Simulation summary

HSE06//r2SCAN+rVV10 run on HCl-dosed m-ZrO₂(1̄11), initially clean, at an uptake of 3.0 HCl nm⁻², 1.33 nm^2 surface supercell finished: highest occupied level of the slab (relative to vacuum) = -8.01 eV, lowest unoccupied level of the slab (relative to vacuum) = -2.93 eV
r2SCAN+rVV10 run on (0001)-oriented β-Si₃N₄ with a mixed surface termination of F (6.0 per nm²) and NH (6.0 per nm²), 1.50 nm^2 surface supercell (remark: one edge is a state of the slab's back) finished: highest occupied level of the slab (relative to vacuum) = -6.26 eV, lowest unoccupied level of the slab (relative to vacuum) = -1.60 eV
r2SCAN+rVV10 run on AlN(0001), with three F for every four top Al atoms, 1.33 nm² cell (remark: one edge is a state of the slab's back; the polar slab has an unscreened field) finished: highest occupied level of the slab (relative to vacuum) = -8.65 eV, lowest unoccupied level of the slab (relative to vacuum) = -5.05 eV
r2SCAN+rVV10 run on a-SiO₂ with a surface OH coverage of 4.1 per nm², inhibitor layer of butanoic acid (bound by nPrCOOH + OH* → C4H7O2* + H2O), supercell area 1.45 nm², surface density 0.7 molecules per nm² (remark: one patch of a glass that a learned potential made; the slab has a lower form) finished: highest occupied level of the slab (relative to vacuum) = -7.79 eV, lowest unoccupied level of the slab (relative to vacuum) = -1.94 eV